Simulation summary

the aqueous half-reaction [WOF3(OH)(H2O)] + H⁺ + e⁻ ⇌ [WOF3(H2O)2] by LC-ωPBE-D3(BJ)/SMD//B3LYP-D4 with no outer waters (remark: the same calculation in ωB97M-V/SMD missed its lab check; the method's mean absolute error on like measurements is 0.44 V) => E⁰ vs. standard hydrogen electrode -0.18 V